At the AMSET without the carriers' screening of phonons (r2SCAN's bands fitted to HSE06's, with spin-orbit coupling) level, the strontium lead selenide SrPb4Se5 in I4/m (temperature: 600, bands: hse06, carriers: holes, doping: 19) shows a Seebeck coefficient with 10¹⁹ holes per cm³ at 600 K by AMSET of 434 μV/K, a peak power factor with holes at 600 K by AMSET of 18.4 μW/(cm K²), a peak power factor with holes at 600 K by AMSET along the best axis of 33.3 μW/(cm K²), a ratio of the best axis's peak power factor with holes at 600 K by AMSET to the worst axis's at that doping of 3.1 and a peak figure of merit with holes at 600 K for an assumed lattice of 0.78.